Simulation summary

cobalt phosphoselenide in Pca2_1
functional: GGA-PBEsol
average volume per atom: 14.0 Å^3/atom